Computed values

RPBE predicts that the Σ3 (33-1)/(1 1 13)[1-10] asymmetric tilt grain boundary in fcc Rh (remark: not checked against measurements; the cut leaves faces that lie above the crystal's plain ones) has a W_sep (work of separation) of 3.59 J m⁻².

RPBE gives the Σ3 asymmetric tilt GB in fcc Al, (11 11 -1) plane of one grain facing (115) of the other, tilt axis [1-10] (remark: not checked against measurements) a W_sep (work of separation) of 1.52 J m⁻².